Compound, Symmetry, Functional, Shear modulus G [GPa], E-modulus [GPa]
Ti2Zr2C3, C2/m, r2SCAN, 140, 336
FeAl5B3As9O36, C2, r²SCAN+U, 33, 81
AlW8Hf, C2/m, r2SCAN, 114, 298
Zr2Y3RbO9, P21/m, PBEsol, 64, 165